Simulation summary

| Crystal | Symmetry | Case | Theory | Remark | Density of states within about 0.2 eV of the Fermi level [states/eV per atom] |
|---|---|---|---|---|---|
| V4Rh5 | - | film with its surfaces parallel to the (100) planes, approx. thickness: 8 Å, orientation: {110} (parent cubic basis), substitution: Ir for outermost Rh | HSE12 | - | 0.589 |
| rhombohedral SrPd2Al | #166 | (10-10) facet, slab thickness = 10.0 Å | r2SCAN+rVV10 | doubtful | 0.472 |